| Formula | Symmetry | System | Theory | Remark | Result |
|---|---|---|---|---|---|
| SnZrO$_4$ | P2$_1$, No. 4 | on the lattice of GeSnO4 | DFT-PBE | - | computed smallest direct gap 2.694 eV |
| WTiCN | P3, No. 143 | - | PET-OMat-S (machine-learned potential) | without LO-TO splitting | highest zone-center phonon frequency 751 cm⁻¹ |
| SnSi$_3$CGe$_3$ | Cm, No. 8 | -1.5% biaxial strain in the (001) plane | DFT-PBE | - | volume 20 Å³ per atom |
| Rb4AgFeF8 | C2/m | - | DFT-PBEsol | not the ground state | lattice constant a 14.48 Å; lattice constant b 4.233 Å; lattice constant c 8.798 Å; density 4.257 g/cm³; mean distance to the nearest neighbour 2.267 Å; β of the conventional cell 107.9 ° |
| Co$_9$WTaTi | P3m1, No. 156 | +1.2% uniaxial strain along [0001] | PET-OMat-S (machine-learned potential) | - | volume 12 Å³ per atom |
| PbRuSrBaO$_6$ | I$\bar{4}$, No. 82 | - | MACE-MPA-0 (machine-learned potential) | - | lowest optical phonon at the zone centre (negative if imaginary) -98.14 cm⁻¹ |
| AlGaInP$_3$ | P3m1, No. 156 | +2% biaxial strain in the (0001) plane, other dimensions held | DFT-PBEsol | doubtful | static dielectric constant 13 |
| Cs2ZrF4I2 | P4/mmm | - | PET-MAD-S 1.6 (machine-learned potential) | - | formation energy -2.6 eV per atom |